DFT results

Task: estimate the PBE result for the (001) face of tetragonal barium peroxide (10.3 Å film) (remark: doubtful: it includes the strain energy of another functional's geometry).
Answer: surface formation energy 0.2 J/m^2

Q: What does PBE+D3(BJ) give for vanadium at the W position in 2H-tungsten diselenide (P6₃/mmc, No. 194) (1 in 8) (remark: doubtful: the moment doesn't fit the electron count, so bands are partly filled on this k-mesh)?
A: The total magnetic moment per cell is 0.687 Bohr magnetons and the largest atomic spin magnetic moment is 0.299 Bohr magnetons.

Q: What does PET-OMat-S+D3(BJ) (machine-learned potential) give for a neutral Al-on-In antisite in Al3InN4 (P-43m) (32-atom cell, from the pure elements)?
A: The ΔE_f is -3.3 eV.

Q: What does r2SCAN give for the neutral V_C defect in Pu2C3-type lanthanum sesquicarbide (40-atom cell)?
A: The mean density of states in a window of roughly ±0.4 eV centred on E_F is 0.514 states/eV per atom.

Q: What does MACE-MPA-0 (machine-learned potential) give for the (110) face of gallium niobate (GaNbO₄) (C2/m, No. 12) (7.2 Å film)?
A: The surface formation energy is 0.5 J/m^2.

Task: estimate the MS2 result for the (101̄0) face of silver subfluoride (Ag₂F) (P3̄m1, No. 164) (12.5 Å film) (remark: doubtful: it includes the strain energy of another functional's geometry).
Answer: surface formation energy 0.7 J/m^2

Q: What does r2SCAN give for the (110) surface of CaCl2 (Fm-3m) (9.4 Å film)?
A: The electron affinity is 1.4 eV.

Task: estimate the PBEsol result for the (11-20) surface of AuAlO2 (R-3m) (4.3 Å film).
Answer: average nearest-neighbor distance 1.872 Å, slab thickness between the outermost nuclei 2.990 Å and smallest interatomic separation 1.772 Å

Q: What does PBEsol give for the In_Mg defect (next to 1 Se and 3 Te) in CdMg₃SeTe₃ (Pmm2, No. 25) (1 in 12) (remark: doubtful: the moment doesn't fit the electron count, so bands are partly filled on this k-mesh)?
A: The total magnetic moment per cell is 0.501 Bohr magnetons and the largest atomic spin magnetic moment is 0.111 Bohr magnetons.

Q: What does PET-OMat-S+D3(BJ) (machine-learned potential) give for a neutral Zn vacancy (site 6 of 7) in ZnS (Cm) (42-atom cell, Zn-rich)?
A: The ΔE_f is 3.8 eV.

Q: What does PBE give for the W_Sc defect in ScInAl₂O₆ (R3, No. 146) (1 in 4)?
A: The calculated largest energy gap near the Fermi level is 3.172 eV and the calculated HOMO-LUMO gap is 0.000 eV.

Q: What does GW (G0W0@PBEsol) give for Cs₂Pt₃S₄ (Fmmm, No. 69)?
A: The calculated E_g is 2.5 eV.